DFT results

Within PET-OMat-S+D3(BJ) (machine-learned potential), the (001) surface of ZrTiO4 (P2/c) (7.7 Å film) is found to have a surface energy of 1.2 J m⁻².
Within DFT (LDA), the (100) surface of CoNiSi4 (C2/m) (18.5 Å film) (remark: doubtful: it includes the strain energy of another functional's geometry) is found to have a surface energy of 1.6 J m⁻².
the bcc niobium(0 0 1) surface (t_film = 4.9 Å) was studied in CHGNet 0.3.0 (machine-learned potential), where its surface energy equals 2.0 J m⁻². Experiment gives Nb (Im-3m) a mean surface energy of 2.1 J/m² (high temperature, near melting point).
The (11-20) surface of VNiF (R3m) (6.6 Å film) was studied in revPBE (remark: doubtful: it includes the strain energy of another functional's geometry), where its surface energy equals 1.1 J m⁻².
Within PET-OMat-S (machine-learned potential), the (110) surface of TeSe (P4/mmm) (14.3 Å film) is found to have a surface energy of 0.1 J m⁻².
the hexagonal BiPd(11-20) surface (No. 194) (t_film = 6.4 Å) was studied in DFT-PBEsol, where its surface energy equals 0.9 J m⁻².
the γ′-Ni₃Ti(1 1 1) surface (t_film = 4.1 Å) was studied in DFT-r2SCAN, where its surface energy equals 2.4 J m⁻².
Within DFT-PBE, the cubic chromium(1 1 0) surface (No. 229) (t_film = 10.0 Å) (remark: doubtful) is found to have a surface energy of 3.4 J m⁻². In the lab, Cr (Im-3m) shows a mean surface energy of 2.3 J/m² (solid-vapor, at the melting point).
Within SevenNet-l3i5 (machine-learned potential), the tetragonal HZO(1 0 0) surface (No. 119) (t_film = 6.0 Å) is found to have a surface energy of 0.9 J m⁻².
Within SevenNet-l3i5 (machine-learned potential), the (001) surface of MoPt2 (Immm) (12.5 Å film) is found to have a surface energy of 2.0 J m⁻².
Within EAM (force field), the alpha-titanium(0001) surface (t_film = 9.2 Å) is found to have a surface energy of 1.3 J m⁻². Experimentally, Ti (P63/mmc) has a mean surface energy of 1.7 J/m².
the rock-salt titanium nitride(1 1 0) surface (t_film = 10.5 Å) was studied in DFT-PBE, where its surface energy equals 2.6 J m⁻².
Within r2SCAN+D4, the (001) surface of theta-Al2O3 (C2/m) (10.9 Å film) (remark: doubtful: it includes the strain energy of another functional's geometry) is found to have a surface energy of 1.9 J m⁻². As measured, Al2O3 (phase not stated) has a mean surface energy of 0.905 J/m² (face).
Within PET-MAD-S 1.6 (machine-learned potential), the (10-10) surface of ZrNbC2 (R-3m) (5.6 Å film) is found to have a surface energy of 3.5 J m⁻².
the rhombohedral AgClGaSb(11-20) surface (No. 160) (t_film = 4.4 Å) was studied in DFT (LDA), where its surface energy equals 0.4 J m⁻².
Within DFT-PBE, the corundum-type indium oxide(0001) surface (t_film = 14.6 Å) (remark: doubtful: it includes the strain energy of another functional's geometry) is found to have a surface energy of 1.1 J m⁻².
The (010) surface of Pd2Pt4Ge3 (Amm2) (5.8 Å film) was studied in PET-MAD-S 1.6 (machine-learned potential), where its surface energy equals 1.4 J m⁻².
the orthorhombic platinum silicide(0 0 1) surface (No. 62) (t_film = 14.8 Å) was studied in PET-MAD-S 1.6 (machine-learned potential), where its surface energy equals 1.6 J m⁻².
the w-boron nitride(10-10) surface (t_film = 13.2 Å) was studied in MS2 (remark: doubtful: it includes the strain energy of another functional's geometry), where its surface energy equals 2.2 J m⁻².
Within DFT-r2SCAN, the monoclinic Hf₃N₆TiZr₂(1 0 0) surface (No. 12) (t_film = 4.7 Å) (remark: doubtful: it includes the strain energy of another functional's geometry) is found to have a surface energy of 3.0 J m⁻².
the monoclinic FeGe₂Mn(0 0 1) surface (No. 4) (t_film = 4.7 Å) was studied in DFT-PBE, where its surface energy equals 1.1 J m⁻².
Within PET-MAD-S 1.6 (machine-learned potential), the tetragonal Co₂NiSi₆(1 0 0) surface (No. 139) (t_film = 3.8 Å) is found to have a surface energy of 1.7 J m⁻².
Within DFT (LDA), the (110) surface of zinc-blende AlP (F-43m) (5.8 Å film) is found to have a surface energy of 1.2 J m⁻².
The (11-20) surface of ZnSiSb2 (P3m1) (6.5 Å film) was studied in DFT-PBE, where its surface energy equals 0.3 J m⁻².